Computed values

formula & symmetry & system & functional & result & measured \\
\hline
TaNaN$_2$ & I-42d & (110) facet, 11.3 Å slab & LDA & theoretical energy band gap 0.9 eV & - \\
Sc6In2N & Fm-3m & (111) surface, 10.3 Å film & GGA-PBEsol & surface energy per unit area 1.4 J/m^2 & - \\
delafossite CuYO$_2$ & R-3m & La$_\text{Y}$, substitution level 1/7 & HISS & theoretical largest energy gap near the Fermi level 4.465 eV; theoretical HOMO-LUMO energy gap ΔE$_{HL}$ 4.465 eV & undoped CuYO2 (phase not stated): optical gap 3.5 eV \\
MgZr3Ti2 & P4/mmm & neutral Mg vacancy, 24-atom cell & HISS & density of electronic states g(E) within roughly 0.4 eV on either side of the Fermi level 0.817 states/eV per atom & - \\